Calculated properties

With PET-OMat-S (machine-learned potential), we obtain for Mo₆CuAg (space group Pm-3, No. 200) a VRH shear modulus G of 37.91 GPa, an isotropic Young's modulus in the Voigt–Reuss–Hill (VRH) scheme of 106.9 GPa, a C11 of 305.2 GPa, a C12 of 143.7 GPa, a C44 of 21.60 GPa and a ν (Hill average) of 0.410.

With PET-OMat-S (machine-learned potential), we obtain for ScPd₂Cu (space group I4/mmm, No. 139) a VRH shear modulus G of 52.81 GPa, an isotropic Young's modulus in the Voigt–Reuss–Hill (VRH) scheme of 139.9 GPa, a C11 of 179.6 GPa, a C12 of 99.55 GPa, a C13 of 116.2 GPa and a C33 of 173.7 GPa.

With SevenNet-0 (machine-learned potential), we obtain for TiWCN (space group Amm2, No. 38) a VRH shear modulus G of 104.6 GPa, an isotropic Young's modulus in the Voigt–Reuss–Hill (VRH) scheme of 276.9 GPa, a ν (Hill average) of 0.323, a speed of sound (longitudinal, polycrystalline) of 6.241 km/s, a polycrystalline transverse sound velocity of 3.191 km/s and a θD from elastic constants of 487.4 K.

With SevenNet-0 (machine-learned potential), we obtain for CaPt₆B₂ (space group P6/mmm, No. 191) a VRH shear modulus G of 23.94 GPa, an isotropic Young's modulus in the Voigt–Reuss–Hill (VRH) scheme of 68.38 GPa, a C11 of 219.1 GPa, a C12 of 128.9 GPa, a C13 of 108.3 GPa and a C33 of 306.6 GPa.

Calculations on Al₃Ga₃P₄As₂ (space group P3m1, No. 156) with PET-OMAD-S (machine-learned potential) yield a VRH shear modulus G of 41.44 GPa, an isotropic Young's modulus in the Voigt–Reuss–Hill (VRH) scheme of 105.2 GPa, a C11 of 139.3 GPa, a C12 of 48.83 GPa, a C13 of 39.11 GPa and a C33 of 149.6 GPa.

Calculations on Ti3Cr2Si2C7 (space group R3m) with SevenNet-l3i5 (machine-learned potential) yield a VRH shear modulus G of 38.41 GPa, an isotropic Young's modulus in the Voigt–Reuss–Hill (VRH) scheme of 107.5 GPa, a C11 of 256.3 GPa, a C12 of 133.8 GPa, a C13 of 131.0 GPa and a C33 of 312.8 GPa.

Calculations on ZnAl₂SnN₄ (space group I-4, No. 82) with PET-OMAD-S (machine-learned potential) yield a VRH shear modulus G of 84.40 GPa, an isotropic Young's modulus in the Voigt–Reuss–Hill (VRH) scheme of 217.0 GPa, a C11 of 235.3 GPa, a C12 of 138.8 GPa, a C13 of 134.1 GPa and a C33 of 231.1 GPa.

With PET-OMat-S (machine-learned potential), we obtain for Zr₂TaRh (space group P4/mmm, No. 123) a VRH shear modulus G of 34.25 GPa, an isotropic Young's modulus in the Voigt–Reuss–Hill (VRH) scheme of 95.24 GPa, a C11 of 175.7 GPa, a C12 of 160.6 GPa, a C13 of 115.9 GPa and a C33 of 177.1 GPa.

With PET-OMat-S (machine-learned potential), we obtain for YScGe (space group P4/nmm, No. 129) a VRH shear modulus G of 44.21 GPa, an isotropic Young's modulus in the Voigt–Reuss–Hill (VRH) scheme of 109.0 GPa, a C11 of 110.3 GPa, a C12 of 47.64 GPa, a C13 of 38.50 GPa and a C33 of 144.8 GPa.

With SevenNet-l3i5+D3(BJ) (machine-learned potential), we obtain for KMgZnBO₃Cl₂ (space group R3, No. 146) a VRH shear modulus G of 12.26 GPa, an isotropic Young's modulus in the Voigt–Reuss–Hill (VRH) scheme of 32.23 GPa, a maximum zone-centre vibrational frequency of the computational cell of 1221 cm-1, a mixing energy relative to KZn₂BO₃Cl₂ and KMg₂BO₃Cl₂ in the R32 structure of -0.848 meV per atom, a ν (Hill average) of 0.314 and a speed of sound (longitudinal, polycrystalline) of 4.458 km/s.

Calculations on MgAt2 (space group P42/nmc) with rVV10 yield a VRH shear modulus G of 5.51 GPa, an isotropic Young's modulus in the Voigt–Reuss–Hill (VRH) scheme of 14.75 GPa, a C11 of 31.11 GPa, a C12 of 4.73 GPa and a C13 of 11.62 GPa.

Calculations on Lu₆NbO₁₂ (space group R-3, No. 148) with MACE-MPA-0 (machine-learned potential) yield a VRH shear modulus G of 66.62 GPa, an isotropic Young's modulus in the Voigt–Reuss–Hill (VRH) scheme of 174.6 GPa, a C11 of 238.1 GPa, a C12 of 116.8 GPa, a C13 of 95.29 GPa and a C33 of 291.9 GPa.

With DFT (PBEsol), we obtain for PbMg₄Te₂Se₃ (space group Cm, No. 8) a VRH shear modulus G of 7.89 GPa, an isotropic Young's modulus in the Voigt–Reuss–Hill (VRH) scheme of 21.88 GPa, a ν (Hill average) of 0.387, a speed of sound (longitudinal, polycrystalline) of 3.145 km/s and a polycrystalline transverse sound velocity of 1.350 km/s.

With PET-OMAD-S (machine-learned potential), we obtain for PbCd₅Te₃S₃ (space group P1, No. 1) a VRH shear modulus G of 11.49 GPa, an isotropic Young's modulus in the Voigt–Reuss–Hill (VRH) scheme of 31.66 GPa, a maximum zone-centre vibrational frequency of the computational cell of 288.1 cm-1, a mixing energy relative to PbCd₅S₆ and PbCd₅Te₆ in the R3 structure of -6.711 meV per atom, a ν (Hill average) of 0.377 and a speed of sound (longitudinal, polycrystalline) of 3.196 km/s.

Calculations on CsRbCd₂Bi₂ (space group P4mm, No. 99) with MACE-MPA-0 (machine-learned potential) yield a VRH shear modulus G of 7.41 GPa, an isotropic Young's modulus in the Voigt–Reuss–Hill (VRH) scheme of 19.03 GPa, a C11 of 28.33 GPa, a C12 of 9.73 GPa, a C13 of 9.65 GPa and a C33 of 19.83 GPa.

Calculations on AgSnGaF₆ (space group P3, No. 143) with r²SCAN+rVV10 yield a VRH shear modulus G of 15.82 GPa, an isotropic Young's modulus in the Voigt–Reuss–Hill (VRH) scheme of 41.97 GPa, a C11 of 85.46 GPa, a C12 of 50.53 GPa and a C13 of 20.48 GPa.

With PET-OMat-S (machine-learned potential), we obtain for Sc₂VZnN (space group P4/mmm, No. 123) a VRH shear modulus G of 77.15 GPa, an isotropic Young's modulus in the Voigt–Reuss–Hill (VRH) scheme of 190.8 GPa, a C11 of 226.5 GPa, a C12 of 31.00 GPa, a C13 of 78.10 GPa and a C33 of 277.7 GPa.

Calculations on Cs₂KBr₃ (space group P-3m1, No. 164) with PET-MAD-S 1.6 (machine-learned potential) yield a VRH shear modulus G of 6.31 GPa, an isotropic Young's modulus in the Voigt–Reuss–Hill (VRH) scheme of 16.06 GPa, a C11 of 18.80 GPa, a C12 of 5.87 GPa, a C13 of 9.66 GPa and a C33 of 18.79 GPa.

With DFT (PBEsol), we obtain for xenotime yttrium orthophosphate (space group I4₁/amd, No. 141) a VRH shear modulus G of 63.94 GPa, an isotropic Young's modulus in the Voigt–Reuss–Hill (VRH) scheme of 167.5 GPa, a C11 of 271.4 GPa, a C12 of 31.39 GPa, a C13 of 97.74 GPa and a C33 of 364.2 GPa.

Calculations on LiCu2PSe4 (space group I-42m) with DFT (PBEsol) yield a VRH shear modulus G of 20.65 GPa, an isotropic Young's modulus in the Voigt–Reuss–Hill (VRH) scheme of 55.16 GPa, a C11 of 73.89 GPa, a C12 of 45.76 GPa and a C13 of 48.11 GPa.

With PET-OMat-S (machine-learned potential), we obtain for Mg₄NiRh (space group Cmmm, No. 65) a VRH shear modulus G of 36.93 GPa, an isotropic Young's modulus in the Voigt–Reuss–Hill (VRH) scheme of 92.45 GPa, a ν (Hill average) of 0.252, a speed of sound (longitudinal, polycrystalline) of 5.136 km/s, a polycrystalline transverse sound velocity of 2.959 km/s and a θD from elastic constants of 380.6 K.

Calculations on wurtzite beryllium telluride (space group P6₃mc, No. 186) with PET-OMAD-S (machine-learned potential) yield a VRH shear modulus G of 40.41 GPa, an isotropic Young's modulus in the Voigt–Reuss–Hill (VRH) scheme of 98.72 GPa, a C11 of 117.4 GPa, a C12 of 36.39 GPa, a C13 of 22.03 GPa and a C33 of 136.3 GPa.

Calculations on AgHfPO5 (space group C2/c) with r2SCAN meta-GGA yield a VRH shear modulus G of 35.57 GPa, an isotropic Young's modulus in the Voigt–Reuss–Hill (VRH) scheme of 95.62 GPa, a ν (Hill average) of 0.344, a speed of sound (longitudinal, polycrystalline) of 4.875 km/s and a polycrystalline transverse sound velocity of 2.378 km/s.

With DFT (PBEsol), we obtain for Cs2RbKCl3F (space group Pm) a VRH shear modulus G of 5.16 GPa, an isotropic Young's modulus in the Voigt–Reuss–Hill (VRH) scheme of 13.20 GPa, a maximum zone-centre vibrational frequency of the computational cell of 172.8 cm-1, a mixing energy relative to Cs₂RbKF₄ and Cs₂RbKCl₄ in the P2/m structure of 35.40 meV per atom, a ν (Hill average) of 0.279 and a speed of sound (longitudinal, polycrystalline) of 2.329 km/s.

With SevenNet-0 (machine-learned potential), we obtain for InGeAlTe₃ (space group P3m1, No. 156) a VRH shear modulus G of 16.71 GPa, an isotropic Young's modulus in the Voigt–Reuss–Hill (VRH) scheme of 42.63 GPa, a C11 of 64.27 GPa, a C12 of 20.31 GPa, a C13 of 22.33 GPa and a C33 of 36.37 GPa.

With HSE06 hybrid DFT, we obtain for Ag₃AsSe₄ (space group P-43m, No. 215) a VRH shear modulus G of 11.39 GPa, an isotropic Young's modulus in the Voigt–Reuss–Hill (VRH) scheme of 31.46 GPa, a C11 of 53.67 GPa, a C12 of 39.22 GPa, a C44 of 15.45 GPa and a ν (Hill average) of 0.381.

Calculations on HfSn₂S₂Se₄ (space group P3m1, No. 156) with rVV10 yield a VRH shear modulus G of 19.42 GPa, an isotropic Young's modulus in the Voigt–Reuss–Hill (VRH) scheme of 49.19 GPa, a C11 of 106.9 GPa, a C12 of 27.91 GPa and a C13 of 14.87 GPa.

Calculations on Fe₃CuNi₂Ge₂ (space group Fmmm, No. 69) with PET-OMat-S (machine-learned potential) yield a VRH shear modulus G of 53.38 GPa, an isotropic Young's modulus in the Voigt–Reuss–Hill (VRH) scheme of 142.1 GPa, a ν (Hill average) of 0.331, a speed of sound (longitudinal, polycrystalline) of 4.949 km/s, a polycrystalline transverse sound velocity of 2.490 km/s and a θD from elastic constants of 364.1 K.

Calculations on Cd₆ZnTe₇ (space group R3m, No. 160) with Stillinger-Weber (force field) yield a VRH shear modulus G of 19.93 GPa, an isotropic Young's modulus in the Voigt–Reuss–Hill (VRH) scheme of 52.01 GPa, a C11 of 75.02 GPa, a C12 of 31.80 GPa, a C13 of 28.19 GPa and a C33 of 73.75 GPa.

Calculations on Hg2GeSiAs4 (space group I-4) with SOGGA yield a VRH shear modulus G of 30.45 GPa, an isotropic Young's modulus in the Voigt–Reuss–Hill (VRH) scheme of 79.30 GPa, a C11 of 96.32 GPa, a C12 of 52.66 GPa, a C13 of 54.19 GPa and a C33 of 87.62 GPa.

Calculations on TaZr₃Ti₂N₆ (space group P-3m1, No. 164) with PET-OMat-S (machine-learned potential) yield a VRH shear modulus G of 127.7 GPa, an isotropic Young's modulus in the Voigt–Reuss–Hill (VRH) scheme of 329.2 GPa, a C11 of 411.2 GPa, a C12 of 160.6 GPa, a C13 of 200.5 GPa and a C33 of 394.7 GPa.

With PBE0, we obtain for InAl₃P₂SbAs (space group Cm, No. 8) a VRH shear modulus G of 39.86 GPa, an isotropic Young's modulus in the Voigt–Reuss–Hill (VRH) scheme of 101.0 GPa, a maximum zone-centre vibrational frequency of the computational cell of 396.1 cm-1, a mixing energy relative to InAl₃P₂Sb₂ and InAl₃P₂As₂ in the Cmm2 structure of 12.05 meV per atom, a ν (Hill average) of 0.267 and a Vickers hardness (empirical model) of 6.019 GPa.